Computed values

r2SCAN+rVV10 gives the band of the Si-O stretch of OH bonded to Hf and Si (one mode per cell) at the reacting site before the step O-HfCl3* + iPrOH → O-HfCl2(OiPr)* + HCl (earlier: HfCl4 binds at O-H and loses Cl as HCl) on Q³ α-cristobalite SiO₂(101) surface (4.9 SiOH nm⁻²) (slab model with a cell area of 1.6 nm²) a mean length of the bonds involved in the stretch of 1.675 Å and an interatomic force constant along the bond axis, from the Cartesian Hessian of 18.7 eV/Å².